Simulation summary

diamond cubic Si, B_Si-N_Si associate, charge -1, spin 1/2, about C3v symmetry, nucleus: Si with 1 B at 2.01 Å and 3 Si at 2.36 to 2.38 Å, 2.01 Å from the atom with the most spin, mean of 3 alike by HSE06 (remark: sensitive to the k-mesh; the isotropic part lacks core polarization) → isotropic hyperfine constant a(²⁹Si) 28.1 MHz, axial spin-dipolar term b of the ²⁹Si A-tensor (A∥ = a_iso + 2b) 0.62 MHz
Si2N2O (No. 36), O_N-Vac_Si associate, charge 0, spin 1/2, about C1 symmetry, nucleus: Si with 1 O at 1.61 Å and 3 N at 1.69 to 1.79 Å, 2.51 Å from the atom with the most spin by HSE06 (remark: the isotropic part lacks core polarization) → isotropic hyperfine constant a(²⁹Si) -13.2 MHz, axial spin-dipolar term b of the ²⁹Si A-tensor (A∥ = a_iso + 2b) -1.82 MHz
β-Si3N4 (P63/m), N on Si's site, charge 0, spin 1/2, about C1 symmetry, nucleus: Si with 4 N at 1.71 to 1.79 Å, 2.8 Å from the atom with the most spin by DD-PBE0 on HSE06 geometries (remark: the isotropic part lacks core polarization) → isotropic hyperfine constant a(²⁹Si) -16.2 MHz, axial spin-dipolar term b of the ²⁹Si A-tensor (A∥ = a_iso + 2b) -1.78 MHz
α-quartz SiO2 (No. 154), Ge_Si-O_i associate, charge +1, spin 1/2, about C1 symmetry, nucleus: Si with 4 O at 1.57 to 1.76 Å, 2.47 Å from the atom with the most spin by PBEsol on HSE06 geometries (remark: the isotropic part lacks core polarization) → isotropic hyperfine constant a(²⁹Si) 8.55 MHz, axial spin-dipolar term b of the ²⁹Si A-tensor (A∥ = a_iso + 2b) -1.05 MHz